Simulation summary

The reaction [C4H9O3P]H* + MoF6 → [C4H9O3P]MoF5* + HF at a full inhibitor layer of butylphosphonic acid (bound by BuPO3H2 + OH* → PC4H10O3* + H2O; 3.4 per nm²), less one molecule per cell, on amorphous SiO2 with 4.1 OH per nm² (1.45 nm² cell) was studied in rev-vdW-DF2//r2SCAN+rVV10 (remark: not checked against measurements; a higher saddle may lie on the way; from a constrained structure, not a true saddle; one patch of a glass that a learned potential made; the products lie above the transition state; the slab has a lower form; the top may be a constrained point on the way into the layer), where its TS energy relative to separated reactants equals 0.05 eV.
Within DFT-r2SCAN, a single water molecule introduced into a-InGaZnO4 (remaining whole or reacting to form two -OH groups) (charge 0, as two hydroxyls, with O bonded to Ga at 1.83 Å, Zn at 1.92 Å, and O bonded to Ga at 1.91 Å, In at 2.11 Å) (remark: a learned potential made the glass) is found to have a highest harmonic frequency from a partial Hessian of the defect atoms only of 3586 1/cm and a mean Bader charge on those oxygen atoms of -1.30 e.
Within DFT-HSE06, Co on the Hf site in m-hafnium(IV) oxide (net spin 4 μB at charge +1 and 5 μB at charge 0, in a metastable form at charge +1) (remark: the same atoms are lower as another defect; may be a broken-symmetry spin state; such energies were too low in their lab check) is found to have a vertical luminescence energy for conduction-band electron capture, initial defect charge +1 of 4.20 eV.
Within DFT-HSE06, Fe on the In site in bixbyite diindium trioxide (charge +1, spin 2, on the In site with 6 O at a mean 2.19 Å, about C2 symmetry, nucleus: O with 1 Fe at 1.87 Å and 3 In at 2.29 to 2.39 Å, 1.87 Å from the atom with the most spin, mean of 2 alike) is found to have a local p-channel spin population (PAW-sphere projection) of -0.029 electrons.
Within rev-vdW-DF2, adsorbed PH3 on Rh(211) is found to have an adsorption-induced change in zero-point energy of 0.09 eV, a net Bader charge of the adsorbate of 0.24 e, a work function shift on adsorption at 1 adsorbate per 1.07 nm² of -0.50 eV and a maximum harmonic vibrational wavenumber of the adsorbate of 2336 1/cm.
Within optB88-vdW//rev-vdW-DF2, adsorbed CF3C(O)2CHC(O)O on Cu(111) (remark: the same calculation in rev-vdW-DF2 missed its lab check) is found to have an energy of formation from H2O(g), CH4(g), HF(g) and H2(g) of 8.18 eV.
A surface Ru atom (bonded to 9 Ru, and to O of the adsorbate; level with the adsorbate-free surface's top heavy atom) beside intact adsorbed EtCOOH on bare Ru(0001) slab (coverage 0.99 per nm²) was studied in PBEsol ΔSCF on r2SCAN+rVV10 geometries (remark: its lab check passed, but had no case like this), where its binding energy Eb of the ruthenium 3d5/2 level with respect to the Fermi energy after calibration to one experimental line equals 279.90 eV and its Ru 3d5/2 chemical shift referenced to the substrate's own Ru 3d5/2 line equals -0.09 eV.
The etch step (*Si)GeH(OH)2 + HF(g) + H2O(g) → *SiH + GeHF(OH)2(g) + H2O(g) (HF breaking the last Ge-Si back bond, with H2O as the proton's relay) on Si(111), with one H on each top Si atom (1.15 nm² cell) was studied in HSE06-D3(BJ)//r2SCAN+rVV10 with a CCSD(T) cluster correction (remark: not checked against measurements), where its ΔE_ads of the co-adsorbed reactant pair (negative if favorable) equals -0.95 eV, its energy of the separated products relative to the separated reactants equals -0.17 eV, its ΔE_rxn from isolated reactants to adsorbed products (before desorption) equals -0.84 eV and its energy to remove the two co-adsorbed product molecules to the gas phase equals 0.67 eV.
scission of surface-bound Al(CH3)F into surface-bound AlF and CH3 on Mo(111) was studied in rev-vdW-DF2 (remark: this method puts whole depositions too far uphill), where its ΔE_rxn (species adsorbed separately) equals 0.00 eV.